Calculated properties

Task: estimate the HSE06 hybrid DFT result for K2Li2SnTe4 (space group Ibam, orthorhombic).
Answer: calculated band gap 1.74 eV

Q: What does r2SCAN meta-GGA give for SrCa(CO3)2 (space group P21/m, monoclinic)?
A: The calculated band gap is 4.98 eV.

Q: What does HSE06 hybrid DFT give for RbLuZnS3 (space group Cmcm)?
A: The calculated band gap is 3.69 eV.

Q: What does r2SCAN+rVV10 give for Hf2AlSi2 (space group Immm)?
A: The calculated band gap is 0.00 eV.

Task: estimate the HSE06 hybrid DFT result for orthorhombic perovskite bismuth indate (space group Pna21, orthorhombic).
Answer: calculated band gap 4.14 eV

Q: What does r2SCANh give for Sr15ZnGe16O48 (space group I4mm) (no spin)?
A: The calculated band gap is 2.03 eV.

Task: estimate the HSE06 hybrid DFT result for barium zinc orthosilicate (space group P63, hexagonal).
Answer: calculated band gap 5.45 eV

Task: estimate the HSE06 hybrid DFT result for Ba8BiRh7F40 (space group P-1, triclinic).
Answer: calculated band gap 3.13 eV

Q: What does G0W0 with spin-orbit coupling give for MgAl2Se4 (space group R-3m, rhombohedral)?
A: The calculated band gap is 2.90 eV.

Q: What does HSE06 hybrid DFT give for SrGa2Te2Se2 (space group Cccm)?
A: The calculated band gap is 1.73 eV.

Q: What does r2SCAN meta-GGA give for RbNdW2O8 (space group C2/c, monoclinic) (remark: 4f levels left out)?
A: The calculated band gap is 4.23 eV.

Q: What does PBE0 give for Sr24Ca7CdO32 (space group R3m, rhombohedral) (non-spin-polarized)?
A: The calculated band gap is 4.96 eV.